orthorhombic MoWSe₄ in #51, two-dimensional (2D) nanosheet, layer number N = 1 by optB88-vdW => energy of cleavage 0.4 J m-2
orthorhombic NiPdGe₂(100) surface in #31, film 3.5 angstroms in thickness by DFT (PBEsol) => mean density of states in a window of roughly ±0.2 eV centred on E_F 0.656 states/eV per atom
tetragonal Li₂BrCl in #123 by DFT (PBE) => CBM effective mass 0.40 m_e
GaSe, Ga_Se (q = 0) center in a sheet, 36-atom host supercell by DFT (PBEsol) => total spin moment m_s of the cell 1 Bohr magnetons, largest atomic spin magnetic moment 0.121 Bohr magnetons